With r²SCAN+rVV10, we obtain for amorphous Ta0.67Bi0.17Si0.16O2.25 (remark: a learned potential made the glass) a minimum thermal conductivity κ_min at 300 K from the Cahill model of 0.72 W m⁻¹ K⁻¹, a Cahill-Pohl minimum thermal conductivity at high temperature of 0.77 W m⁻¹ K⁻¹, a longitudinal acoustic velocity of 3.83 km/s and a transverse sound velocity of 2.16 km/s. With r²SCAN+rVV10, we obtain for amorphous silicon lanthanum oxynitride (La/(Si+La) = 0.25, N/(N+O) = 0.67) (remark: a learned potential made the glass) a minimum thermal conductivity κ_min at 300 K from the Cahill model of 1.2 W m⁻¹ K⁻¹, a Cahill-Pohl minimum thermal conductivity at high temperature of 1.4 W m⁻¹ K⁻¹, a longitudinal acoustic velocity of 6.73 km/s and a transverse sound velocity of 3.73 km/s. Calculations on amorphous Zn0.46In0.31Zr0.23O1.38 with r²SCAN+rVV10 (remark: a learned potential made the glass) yield a minimum thermal conductivity κ_min at 300 K from the Cahill model of 0.96 W m⁻¹ K⁻¹, a Cahill-Pohl minimum thermal conductivity at high temperature of 1.1 W m⁻¹ K⁻¹, a longitudinal acoustic velocity of 5.25 km/s and a transverse sound velocity of 2.61 km/s. Calculations on amorphous Ge0.13Te0.11Se0.27S0.49 with r²SCAN+rVV10 (remark: a learned potential made the glass; its conductivities tend to be high) yield a minimum thermal conductivity κ_min at 300 K from the Cahill model of 0.27 W m⁻¹ K⁻¹, a Cahill-Pohl minimum thermal conductivity at high temperature of 0.27 W m⁻¹ K⁻¹, a longitudinal acoustic velocity of 2.23 km/s and a transverse sound velocity of 1.22 km/s.